Simulation summary

orthorhombic NbV3O8 (niobium vanadium oxide) (space group Cmmm, #65), +4.5% shear strain between [001] and [100] | SCAN | total magnetic moment per atom 0.33 Bohr magnetons per atom
Ga2TeSe (space group P-3m1), P-3m1 order with 15% unlike pairs | SevenNet-l3i5+D3(BJ) (machine-learned potential) | formation energy per atom -0.41 eV atom⁻¹
InGaNAs (space group Pm), +1% uniaxial strain along [010] | PET-OMat-S (machine-learned potential) | cell volume per atom 19.5 Å^3/atom
hexagonal actinium nitride (space group P63mc, #186), +0.75% biaxial strain in the (0001) plane | DFT-PBEsol | electronic DOS in a window of about ±0.2 eV centered on the Fermi energy 0.069 states/eV per atom
tetragonal Cd2Zn2O3S (space group P4/mmm, #123) | MACE-MPA-0 (machine-learned potential) | C44 29.25 GPa
rhombohedral ScInGa2O6 (scandium indium gallium oxide) (space group R3, #146), +3% biaxial strain in the (0001) plane, other dimensions held | DFT-PBE (remark: doubtful) | E_strained − E_unstrained 25.02 meV/atom
OsFeNi6 (space group C2/m), -1.5% biaxial strain in the (001) plane | DFT-PBE | maximum first-shell Os–neighbour separation r_max 2.560 Å | (001) out-of-plane strain 1.464 %
trigonal MgCaSrBaSi2O8 (space group P3m1, #156) | DFT-PBE | a-axis length 5.529 Å | lattice parameter c 6.979 Å | theoretical density 4.256 g/cc | ⟨dNN⟩ 1.853 Å